{"compound": "reaction Co(Me-amd)2* + H* → Co(Me-amd)* + HMe-amd* on Co/Si-terminated CoSi(100) precovered with 10.2 H per nm²", "system": "1.56 nm² cell, HMe-amd: N,N'-dimethylacetamidine, Me-amd: N,N'-dimethylacetamidinate", "method": "rev-vdW-DF2", "remark": "this method missed its lab check on clean surfaces' barriers; a lower minimum lies just before the saddle; DFT didn't follow the whole path", "activation barrier from the separately adsorbed reactants [eV]": 1.28}